Q: What does SCAN+rVV10 give for the (001) surface of Lu2TiO5 [Cmcm] (15.4 Å film)?
A: The valence band maximum below the vacuum level is 4.64 eV.

Q: What does rev-vdW-DF2 give for the (100) surface of Sc2S2Se [Immm] (3.7 Å film)?
A: The valence band maximum below the vacuum level is 5.82 eV.

Task: estimate the PBEsol+D3 result for the (100) face of SrCaHgAs₂ [Cmc2₁, no. 36] (film thickness 8.7 Å).
Answer: valence band maximum below the vacuum level 3.68 eV

Task: estimate the DFT-PBEsol result for the (11-20) surface of InBiTe2 [R3m] (8.8 Å film).
Answer: valence band maximum below the vacuum level 4.49 eV

Task: estimate the hybrid DFT (HSE06) result for the (100) face of Rb₂RuCl₅Br [I4mm, no. 107] (film thickness 14.1 Å).
Answer: valence band maximum below the vacuum level 7.05 eV

Task: estimate the DFT-PBEsol result for the (11-20) face of BaPdO₃ [P6₃mc, no. 186] (film thickness 5.7 Å).
Answer: valence band maximum below the vacuum level 4.63 eV

Q: What does DFT-PBEsol give for the (101) face of scheelite ScVO₄ (film thickness 4.4 Å)?
A: The valence band maximum below the vacuum level is 7.38 eV.

Q: What does r2SCAN+D3(BJ)-ATM+SOC give for a two-dimensional (2D) nanosheet of SnZnS₂ [Cm, no. 8] (N = 2 layers) (remark: doubtful)?
A: The valence band maximum below the vacuum level is 6.10 eV.